Crystal  Symmetry  Method  Remark  Highest optical phonon frequency at Γ [cm-1]
monoclinic Mg$_{2}$CdZn$_{2}$Te$_{5}$  C2  r2SCAN+rVV10  without LO-TO splitting  260
O3-NaScO2  R-3m  r2SCAN  without LO-TO splitting  542
orthorhombic AgC$_{3}$N$_{4}$H$_{2}$  Pna2$_{1}$  r2SCAN  without LO-TO splitting  3230
rhombohedral Be$_{3}$Si$_{9}$B$_{36}$C  R3m  r2SCAN  without LO-TO splitting  1109
monoclinic GaAlO$_{3}$  -  HSE06  without LO-TO splitting  806
trigonal potassium lutetium double phosphate  P-3  r2SCAN0  without LO-TO splitting  1190
trigonal CdSb$_{2}$O$_{6}$  P-31m  HSE06  without LO-TO splitting  683
LiNbO3-type lithium tantalate  -  r2SCAN  without LO-TO splitting  917